Simulation summary

Formula, Symmetry, Case, Functional, "Shortest B–As bond length, q = 0 [Å]", "B off-site displacement, q = 0 [Å]"
zinc-blende AlAs, F-43m, B on Al's site, DD-RSH-CAM, 2.19, 0.02